Simulation summary

r²SCAN+rVV10 predicts that tetragonal FeRhSe2 (P-4m2) has a shear modulus μ of 23.0 GPa, a modulus of elasticity in tension of 58.3 GPa, a Poisson ratio (ν) of 0.27, a mass per unit volume of 6.57 g cm⁻³, a hydrostatic bulk modulus of 35.5 GPa and a universal anisotropy factor AU of 2.2. DFT-r2SCAN gives monoclinic Ca2NiSn2 (C2/m) a DOS at the Fermi level (SOC included) of 0.48 per eV per atom. DFT-r2SCAN predicts that ZrTiSi2 (P21/m) has a Re(ε) at 633 nm of 2.0 and an absorptive part ε2 of the complex permittivity for 633 nm light of 18. DFT-r2SCAN predicts that ScZrAl (P4/nmm) has a net magnetization of 0.04 μ_B/atom. DFT-r2SCAN gives trigonal Al6Cu10Zn (P-31m) a Re(ε) at 633 nm of -3.5 and an absorptive part ε2 of the complex permittivity for 633 nm light of 19. DFT-r2SCAN predicts that tetragonal Ge4La2Pt3Sn (P-4m2) has an ωp of 3.79 eV, a vF,rms of 6.21 ×10⁵ m/s, an electrical resistivity times electron MFP of 23.1 ×10⁻¹⁶ Ω m², a smallest intraband plasma frequency of 2.21 eV, an ωp,max of 4.37 eV and a resistivity scaling figure of merit ρλ for the best axis of 17.8 ×10⁻¹⁶ Ω m². DFT-r2SCAN gives monoclinic BiHfTi4 (C2/m) a Ti–Ti nearest-neighbor distance of 2.82 Å, a minimum hafnium–titanium bond distance d_min of 2.97 Å and a minimum titanium–bismuth bond distance d_min of 3.00 Å. r²SCAN+rVV10 gives tetragonal Ba8F2OSb4 (I4/mmm) a B/G of 1.78, a vl of 3.62 km s⁻¹, a shear wave velocity of 2.05 km s⁻¹, a Debye-averaged speed of sound of 2.28 km s⁻¹, a θD of 210 K and a lower limit of lattice thermal conductivity of 0.41 W m-1 K-1. DFT-r2SCAN predicts that orthorhombic GaIr4Ta3 (Pmmm) has a volume-specific absorption cross-section σ_abs/V of a small sphere in H₂O (400–700 nm) of 10 μm²/μm³ and a volume-specific absorption cross-section σ_abs/V of a small sphere in H₂O (700–1350 nm) of 6.6 μm²/μm³. r²SCAN+rVV10 gives tetragonal AsCa2Cl3Sr (P4/mmm) an E_above_hull of 41 meV atom⁻¹, an atomization energy per atom of 4.26 eV/atom and a mass per unit volume of 2.91 g cm⁻³. DFT-r2SCAN predicts that orthorhombic In3Mg13 (Amm2) has an electronic density of states at the Fermi level N(EF) of 0.34 per eV per atom. DFT-r2SCAN predicts that Er2NiSn6 (Cmmm) has a mean atoms-in-molecules (AIM) charge on Er of 1.46 e, a mean atoms-in-molecules (AIM) charge on Ni of -0.53 e and a mean atoms-in-molecules (AIM) charge on Sn of -0.40 e. DFT-r2SCAN predicts that tetragonal Ag3BaGe (I4mm) has an E_form of -0.26 eV/atom. DFT-r2SCAN predicts that rhombohedral Al12BaPt6 (R-3m) has a lightness (L*) of 78, a redness (a*) of 2, a CIELAB yellow-blue coordinate b* of 0.00 and a chroma in the CIE L*a*b* colour space of 2. r²SCAN+U gives tetragonal Ag5CoF8 (I-4) a linear pressure coefficient of Eg of 4.9 meV/GPa, a calculated volumetric deformation potential of the energy gap of -0.27 eV, a calculated derivative of the smallest direct gap with respect to ln V of -0.74 eV, a relative change in magnetic moment per unit volumetric strain, (dM/M)/(dV/V) of 0.01 and a hydrostatic bulk modulus of 54.7 GPa. r²SCAN+U gives Li6CuB4O10 (P1) an E_form of -2.37 eV/atom.